SrCe(AsO4)2 (space group I-4) by r²SCAN => average QTAIM atomic volume of Sr 15.2 Å³, average QTAIM atomic volume of Ce 15.4 Å³, average QTAIM atomic volume of As 7.1 Å³, average QTAIM atomic volume of O 13.4 Å³
trirutile-type lithium hexafluoromolybdate(IV) by r2SCAN+U => average QTAIM atomic volume of Li 3.0 Å³, average QTAIM atomic volume of Mo 10.5 Å³, average QTAIM atomic volume of F 13.8 Å³
Y6Bi2SbSe3 (space group C2/m) by r2SCAN+rVV10 => average QTAIM atomic volume of Y 16.7 Å³, average QTAIM atomic volume of Bi 41.6 Å³, average QTAIM atomic volume of Sb 40.7 Å³, average QTAIM atomic volume of Se 33.4 Å³
Rb2MnPu2Se6 (rubidium manganese plutonium selenide) (space group C2/m) by r2SCAN+rVV10 => average QTAIM atomic volume of Rb 29.2 Å³, average QTAIM atomic volume of Mn 12.7 Å³, average QTAIM atomic volume of Pu 20.1 Å³, average QTAIM atomic volume of Se 36.6 Å³
Mo3Fe3C (molybdenum iron carbide) (space group Fd-3m) by r²SCAN => average QTAIM atomic volume of Mo 14.3 Å³, average QTAIM atomic volume of Fe 11.8 Å³, average QTAIM atomic volume of C 9.3 Å³
Ba3(SH)4S (space group P-3m1) by r2SCAN+rVV10 => average QTAIM atomic volume of Ba 28.5 Å³, average QTAIM atomic volume of H 8.0 Å³, average QTAIM atomic volume of S 38.1 Å³
CaSeO3 (calcium selenite) (space group P21/c) by r2SCAN+rVV10 => average QTAIM atomic volume of Ca 12.3 Å³, average QTAIM atomic volume of Se 16.9 Å³, average QTAIM atomic volume of O 16.3 Å³
Nb2NiGa3 (space group P63/mmc) by r²SCAN => average QTAIM atomic volume of Nb 15.8 Å³, average QTAIM atomic volume of Ni 13.5 Å³, average QTAIM atomic volume of Ga 14.0 Å³
Mg2Au6Sn (space group C2/m) by r²SCAN => average QTAIM atomic volume of Mg 5.7 Å³, average QTAIM atomic volume of Au 22.6 Å³, average QTAIM atomic volume of Sn 17.6 Å³
MgSi2 (magnesium silicide) (space group R-3m) by r²SCAN => average QTAIM atomic volume of Mg 6.7 Å³, average QTAIM atomic volume of Si 25.4 Å³
AgFeO4 (silver iron oxide) (space group P-1) by r2SCAN+U => average QTAIM atomic volume of Ag 14.8 Å³, average QTAIM atomic volume of Fe 7.4 Å³, average QTAIM atomic volume of O 12.2 Å³
La-Rh-Pt-Al compound LaRhPtAl2 (space group P4/nmm) by r²SCAN => average QTAIM atomic volume of La 21.0 Å³, average QTAIM atomic volume of Rh 24.8 Å³, average QTAIM atomic volume of Pt 34.5 Å³, average QTAIM atomic volume of Al 7.6 Å³